First-principles data

With rev-vdW-DF2//r2SCAN+rVV10, we obtain for the reaction PH3 → PH2* + H* on bare Si0.5Ge0.5(100), with buckled dimers (p(2×2)) (1.22 nm² cell) (remark: r2SCAN+rVV10 missed its lab check on barriers; a lower path may exist; one random arrangement of the alloy) an activation barrier relative to the adsorbed state of 0.51 eV and a transition-state level, with the zero of energy at the separated reactants of -0.53 eV.
Calculations on the etch step (*Si)2(*SiH)SnH + HCl(g) → (*Si)2SnHCl + *SiH2 (HCl breaking the Sn-Si dimer bond; Sn in place of the reacting Si atom) on (2×1)-reconstructed Si(100) surface with each dimer atom capped by a single H (1.18 nm² slab model) with HSE06-D3(BJ)//r2SCAN+rVV10 with a ωB97M-V cluster correction (remark: r2SCAN+rVV10 missed its lab check on barriers) yield an Ea (from the adsorbed state) of 1.45 eV, a transition-state energy minus the sum of the isolated reactant energies of 1.31 eV, a reverse activation barrier of 1.97 eV and an effective activation energy Ea,eff (greatest rise from any state to any later state) of 1.45 eV.
Calculations on the reaction O-H* + Ru(EtCp)2 → O-Ru(EtCp)* + EtCpH (first ligand exchange) on hydroxylated monoclinic HfO2(-111) with 2.3 terminal and 2.3 bridging OH/nm² (lateral cell area of 1.31 nm²) with rev-vdW-DF2//r2SCAN+rVV10 (remark: r2SCAN+rVV10 missed its lab check on barriers; the reference surface relaxed to a lower form) yield an Ea from the adsorbed state of 1.83 eV, a ΔE‡ measured from the infinitely separated reactants of 0.98 eV, a reverse barrier from the adsorbed products of 0.29 eV and an overall energy barrier including desorption (largest rise from any state to a later one) of 2.72 eV.
Calculations on the reaction N-H* + Ru(tmm)(CO)3 → N-Ru(CO)3(tmm·H)* (Ru(tmm)(CO)3 = tricarbonyl(trimethylenemethane)ruthenium) on amorphous Si2N2O with surface coverages of 1.7 nm⁻² for NH2, 3.4 nm⁻² for OH and 3.4 nm⁻² for NH (slab cell with a surface area of 1.18 nm²) with HSE06-D3(BJ)//r2SCAN+rVV10 (remark: r2SCAN+rVV10 missed its lab check on barriers; a lower path may exist; its edge-sharing tetrahedra may be unusually reactive; one patch of a glass that a learned potential made; the slab has a lower form) yield an activation barrier relative to the adsorbed state of 1.64 eV and a transition-state level, with the zero of energy at the separated reactants of 0.84 eV.
Calculations on the etch step F2(g) → F (on 1 In and 1 O) + F (on 2 In) (F2 breaking its F-F bond) on pristine (111) facet of bixbyite-phase In2O3 (1.78 nm² slab model) with r2SCAN+rVV10 (remark: not checked against measurements; no saddle was found; the barrier from the intact adsorbed state is unknown) yield a reaction barrier relative to the initial structure of the pathway of 0.00 eV.
Calculations on the reaction O-SiHMe2* + H2O → O-SiMe2(OH)* + H2 (co-reactant's ligand exchange; following O-H* + SiH2Me2 → O-SiHMe2* + H2; the grafted Si is bonded to one O of the surface) on amorphous SiO2 with 4.1 OH per nm² (1.45 nm² cell) with rev-vdW-DF2//r2SCAN+rVV10 (remark: r2SCAN+rVV10 missed its lab check on barriers; one patch of a glass that a learned potential made) yield an Ea from the adsorbed state of 1.27 eV, a ΔE‡ measured from the infinitely separated reactants of 0.79 eV and a reverse barrier from the adsorbed products of 2.08 eV.
Calculations on the reaction thiophene → C4H3S* + H* (by C-H scission) on bare tungsten(110) (slab cell with a surface area of 1.13 nm²) with optB88-vdW//r2SCAN+rVV10 (remark: r2SCAN+rVV10 missed its lab check on barriers) yield an activation barrier relative to the adsorbed state of 0.87 eV and a transition-state level, with the zero of energy at the separated reactants of -1.67 eV.
With r2SCAN+rVV10, we obtain for the reaction Mo(PhEt)2 → Mo(PhEt)* + PhEt* (Mo(PhEt)2 = bis(ethylbenzene)molybdenum) on bare molybdenum(110) (slab cell with a surface area of 1.12 nm²) (remark: this method missed its lab check on barriers; a higher saddle may lie on the way; crowded by its periodic images; the adsorbed molecule has a nearly broken bond; the saddle may be that of another motion) an activation barrier relative to the adsorbed state of 0.75 eV.
Calculations on the reaction AlCl3 → AlCl2* + Cl* on bare copper(111) (slab cell with a surface area of 0.88 nm²) with r2SCAN+rVV10 (remark: this method missed its lab check on barriers) yield an activation barrier relative to the adsorbed state of 0.18 eV and a transition-state level, with the zero of energy at the separated reactants of -1.44 eV.
With rev-vdW-DF2//r2SCAN+rVV10, we obtain for the reaction GaCH3(g) + H* → GaH(CH3)* (insertion in a surface bond) at a surface N atom on H-covered GaN(000-1) (H on three top atoms in four, 1.05 nm² cell) (remark: not checked against measurements) an Ea from the adsorbed state of 1.10 eV, a ΔE‡ measured from the infinitely separated reactants of -0.03 eV and a barrier for the reverse reaction of 1.16 eV.
Calculations on the reaction Mo(cht)(CO)3 → Mo(cht)(CO)2* + CO (Mo(cht)(CO)3 = tricarbonyl(cycloheptatriene)molybdenum) on TiN(111), with a full layer of O in the places of the next N, and H on one O in three (0.93 nm² cell) with optB88-vdW//r2SCAN+rVV10 (remark: r2SCAN+rVV10 missed its lab check on barriers; a higher saddle may lie on the way) yield an activation barrier relative to the adsorbed state of 1.59 eV and a transition-state level, with the zero of energy at the separated reactants of 0.53 eV.
Calculations on the reaction C2H3O2* + H2O → AcOH + OH* at a full inhibitor layer of acetic acid (bound by AcOH + OH* → C2H3O2* + H2O; 3.4 per nm²) on amorphous WO3 with 4.1 OH per nm² (a model of tungsten's native oxide) (1.46 nm² cell) with optB88-vdW//r2SCAN+rVV10 (remark: r2SCAN+rVV10 missed its lab check on layers' densities and losses; a higher saddle may lie on the way; one patch of a glass that a learned potential made; other bonds change too) yield an activation barrier relative to the adsorbed state of 1.80 eV.